Simulation summary

| formula | symmetry | functional | result |
|---|---|---|---|
| MnGa₂Al₆ | #189 | DFT-r2SCAN | plasma frequency 6.24 eV; root-mean-square Fermi velocity 8.80 ×10⁵ m/s; λ × ρ0 12.0 ×10⁻¹⁶ Ω m²; plasma frequency along the direction where it is lowest 5.60 eV; highest plasma frequency ωp in any direction 7.35 eV; best-axis ρλ 8.50 ×10⁻¹⁶ Ω m² |
| Tm₆Ni₂Ga | #71 | DFT-r2SCAN | plasma frequency 1.78 eV; root-mean-square Fermi velocity 1.89 ×10⁵ m/s; λ × ρ0 33.1 ×10⁻¹⁶ Ω m²; plasma frequency along the direction where it is lowest 1.57 eV; highest plasma frequency ωp in any direction 2.01 eV; best-axis ρλ 27.1 ×10⁻¹⁶ Ω m² |
| Fe3Rh2Ir6 | P-1 | DFT-r2SCAN | plasma frequency 2.62 eV; root-mean-square Fermi velocity 2.15 ×10⁵ m/s; λ × ρ0 17.1 ×10⁻¹⁶ Ω m²; plasma frequency along the direction where it is lowest 2.33 eV; highest plasma frequency ωp in any direction 2.93 eV; best-axis ρλ 14.3 ×10⁻¹⁶ Ω m² |
| Ag₂AuF | #123 | DFT-r2SCAN | plasma frequency 5.55 eV; root-mean-square Fermi velocity 11.2 ×10⁵ m/s; λ × ρ0 18.4 ×10⁻¹⁶ Ω m²; plasma frequency along the direction where it is lowest 2.86 eV; highest plasma frequency ωp in any direction 6.49 eV; best-axis ρλ 13.7 ×10⁻¹⁶ Ω m² |
| YMg | #65 | DFT-r2SCAN | plasma frequency 1.64 eV; root-mean-square Fermi velocity 2.22 ×10⁵ m/s; λ × ρ0 45.0 ×10⁻¹⁶ Ω m²; plasma frequency along the direction where it is lowest 1.46 eV; highest plasma frequency ωp in any direction 1.83 eV; best-axis ρλ 35.4 ×10⁻¹⁶ Ω m² |
| Zr₃Ni₅ | #63 | DFT-r2SCAN | plasma frequency 2.33 eV; root-mean-square Fermi velocity 2.18 ×10⁵ m/s; λ × ρ0 21.1 ×10⁻¹⁶ Ω m²; plasma frequency along the direction where it is lowest 2.15 eV; highest plasma frequency ωp in any direction 2.50 eV; best-axis ρλ 18.5 ×10⁻¹⁶ Ω m² |
| CaY₇ | #225 | DFT-r2SCAN | plasma frequency 1.93 eV; root-mean-square Fermi velocity 2.25 ×10⁵ m/s; λ × ρ0 31.3 ×10⁻¹⁶ Ω m² |
| ZrTiCSe | P-3m1 | DFT-r2SCAN | plasma frequency 2.57 eV; root-mean-square Fermi velocity 4.65 ×10⁵ m/s; λ × ρ0 37.3 ×10⁻¹⁶ Ω m²; plasma frequency along the direction where it is lowest 2.00 eV; highest plasma frequency ωp in any direction 2.81 eV; best-axis ρλ 31.1 ×10⁻¹⁶ Ω m² |